Computed values

Calculations on C₁₄H₂₆Mo₂N₃NaO₁₇ (P1) with r2SCAN+U+rVV10 yield an elastic stiffness constant C44 of 12.7 GPa, an elastic stiffness constant C55 of 12.5 GPa, an elastic stiffness constant C66 of 8.0 GPa, an elastic stiffness constant C14 of 0.4 GPa, an elastic stiffness constant C15 of -1.4 GPa and an elastic stiffness constant C16 of -3.5 GPa.

Calculations on AuRuZr₂ (P4/mmm) with r²SCAN yield an ε2^inter(0.5 eV) of 46, an ε2^inter(0.75 eV) of 39, an ε2^inter(1 eV) of 43, an ε2^inter(1.25 eV) of 33, an ε2^inter(1.5 eV) of 23 and an ε2^inter(2 eV) of 15.

Calculations on C₁₆H₁₀N₂OS (P1̄) with r2SCAN+rVV10 yield a per-atom electron population of the occupied N(2p) states of 3.3, an occupied N 2p band centre relative to the VBM of -4.06 eV, a per-atom electron population of the occupied S(3p) states of 3.9 and an occupied S 3p band centre relative to the VBM of -3.49 eV.

With r2SCAN+rVV10, we obtain for Cl₈Ga₂Sr (P2/c) an electron effective mass along c of 0.45 m0, a me* along b of 0.52 m0 and an electron effective mass m* parallel to the reciprocal axis a* of 1.2 m0.

With r²SCAN, we obtain for Al₂Ba₂Ga (C2/m) a C_abs/V of a small sphere in water (400–700 nm) of 17 μm²/μm³ and a C_abs/V of a small sphere in water (700–1350 nm) of 7.1 μm²/μm³.

Calculations on AsGeRh₂ (Pmn2₁) with r²SCAN yield a Drude plasma frequency of 3.61 eV, an rms electron group velocity at EF of 6.97 ×10⁵ m/s, a ρ0 × λ of 26.8 ×10⁻¹⁶ Ω m², a ħω_p,min of 2.45 eV, a maximum plasma energy ħω_p of 4.84 eV and a resistivity × MFP along the best axis of 14.9 ×10⁻¹⁶ Ω m².

Calculations on Ag₄Ca₅Ge (P4/mmm) with r²SCAN yield a ρλ along the worst axis of 28.2 ×10⁻¹⁶ Ω m².

With r²SCAN, we obtain for Cu₂Fe₅Ni₅ (C2/m) a V/N of 11.3 Å3/atom.